{"compound": "Ta3Nb4Zn", "space_group": "P4/mmm", "method": "r2SCAN", "elastic stiffness C11 [GPa]": 236, "elastic stiffness C12 [GPa]": 167, "elastic stiffness C13 [GPa]": 145, "elastic stiffness C33 [GPa]": 242, "elastic stiffness C44 [GPa]": 41.1, "elastic stiffness C66 [GPa]": 65.9}
{"compound": "monoclinic AsSeS", "space_group": "C2/m, monoclinic", "method": "r2SCAN+rVV10", "elastic stiffness C46 [GPa]": -1.2}